When a defect pair of B substituting for Al and an Al-site vacancy in w-AlN (charge 0, spin 3/2, about C1 symmetry, nucleus: Al with 4 N at 1.86 to 1.91 Å, 5.28 Å from the atom with the most spin) is calculated with hybrid DFT (HSE06) (remark: the isotropic part lacks core polarization), the isotropic hyperfine parameter a for ²⁷Al is -8.66 MHz and the axial hyperfine coupling constant b of ²⁷Al with A∥ = a + 2b is 0.30 MHz. When Fe substituting for Al in alpha-Al₂O₃ (space group R3̄c, no. 167) (charge 0, spin 5/2, about C3 symmetry, nucleus: Al with 6 O at 1.85 to 1.97 Å, 3.56 Å from the atom with the most spin, mean of 3 alike) is calculated with DD-PBE0 on HSE06 geometries (remark: the isotropic part lacks core polarization), the isotropic hyperfine parameter a for ²⁷Al is 0.72 MHz and the axial hyperfine coupling constant b of ²⁷Al with A∥ = a + 2b is 0.48 MHz.